Computed values

Crystal; Symmetry; Method; Result
NaMnI4; C2/m; r2SCAN+U+rVV10; "mean Bader charge (Na) 0.85 e; mean Bader charge (Mn) 1.21 e; mean Bader charge (I) -0.52 e"
CsKCdF4; I4mm; r2SCAN meta-GGA; "mean Bader charge (Cs) 0.91 e; mean Bader charge (K) 0.91 e; mean Bader charge (Cd) 1.47 e; mean Bader charge (F) -0.82 e"
RbLiCeCl6; P-31c, no. 163; r2SCAN+rVV10; "mean Bader charge (Rb) 0.89 e; mean Bader charge (Li) 0.92 e; mean Bader charge (Ce) 2.22 e; mean Bader charge (Cl) -0.67 e"
Ni4Zn8In; I4/mmm, no. 139; r2SCAN meta-GGA; "mean Bader charge (Ni) -0.37 e; mean Bader charge (Zn) 0.12 e; mean Bader charge (In) 0.47 e"
Ca2CuGe3; Fmmm, no. 69; r2SCAN meta-GGA; "mean Bader charge (Ca) 1.41 e; mean Bader charge (Cu) -0.41 e; mean Bader charge (Ge) -0.81 e"
CsK2RhO4; I-42m, no. 121; r2SCAN meta-GGA; "mean Bader charge (Cs) 0.85 e; mean Bader charge (K) 0.84 e; mean Bader charge (Rh) 1.59 e; mean Bader charge (O) -1.03 e"
FePt5As; P4/mmm; r2SCAN meta-GGA; "mean Bader charge (Fe) 1.11 e; mean Bader charge (Pt) -0.30 e; mean Bader charge (As) 0.40 e"
ZrRh2Zn; Fm-3m, no. 225; r2SCAN meta-GGA; "mean Bader charge (Zr) 1.71 e; mean Bader charge (Rh) -0.97 e; mean Bader charge (Zn) 0.22 e"